Calculated properties

crystal, space group, method, "band centre from the valence band top (filled shells, Cl 3p) [eV]"
RbLiUCl5, C2/c, r2SCAN+U, -4.03